Calculated properties

Q: What does DFT-PBEsol give for the fcc aluminium(001) surface (10.0 Å film)?
A: The E_vac − EF is 4.1 eV.
When it is measured, the work function is 4.41 eV (fcc, (001) face).

Q: What does BLYP give for the rock-salt aluminium nitride(110) surface (4.3 Å film)?
A: The E_vac − EF is 4.2 eV.
In the lab, AlN (P63mc) shows a work function of 4.7 eV.

Task: estimate the DFT (LDA) result for the NbO4Ti(100) surface (P-42_1m) (4.7 Å film).
Answer: E_vac − EF 4.4 eV

Q: What does DFT-r2SCAN give for the Cu3Au-type Ir3Ta(111) surface (6.8 Å film)?
A: The E_vac − EF is 5.3 eV.

Q: What does DFT-r2SCAN give for the C40 niobium disilicide(0001) surface (P6_422) (8.8 Å film)?
A: The E_vac − EF is 4.0 eV.
Experimentally, NbSi2 (P6222) has a work function of 4.18 eV (298 K).

Task: estimate the DFT-PBEsol result for the orthorhombic platinum monosilicide(001) surface (Pnma) (5.9 Å film).
Answer: E_vac − EF 4.7 eV
In the lab, PtSi (Pnma) shows a work function of 4.97 eV.

Q: What does PBE+D3(BJ) give for a two-dimensional (2D) nanosheet of ReSTe (P6_3mc) (1 layer) (remark: doubtful)?
A: The E_vac − EF is 3.8 eV.

Q: What does DFT-PBEsol give for the fcc copper(110) surface (7.6 Å film)?
A: The E_vac − EF is 4.5 eV.
In experiments on it, the work function is 4.45 eV (fcc, (110) face).

Task: estimate the DFT (LDA) result for a two-dimensional (2D) nanosheet of BrFeMnP (Pmm2) (4 layers) (remark: doubtful).
Answer: E_vac − EF 5.3 eV

Task: estimate the DFT-PBE result for the MoN2Zr(11-20) surface (P-6m2) (3.7 Å film).
Answer: E_vac − EF 3.1 eV

Task: estimate the vdW-DF-C09 result for a two-dimensional (2D) nanosheet of 1T-chromium ditelluride (1 layer).
Answer: E_vac − EF 5.2 eV

Q: What does DFT-PBEsol give for a neutral Te-on-Sb antisite in a sheet of BiSbSeTe2 (20-atom cell) (remark: doubtful)?
A: The E_vac − EF is 4.5 eV.